- hexagonal La2 Lu1 O6 Sc1 [#187], titanium substituting for lutetium, 1 in 4: r²SCAN total spin magnetic moment of the cell 1 μ_B, max. atomic spin moment ms 0.104 μ_B
- L21 TiNi2Sn, silicon substituting for tin, 1 in 8: r2SCAN+SOC density of electronic states g(E) within roughly 0.4 eV on either side of the Fermi level 0.604 states/eV per atom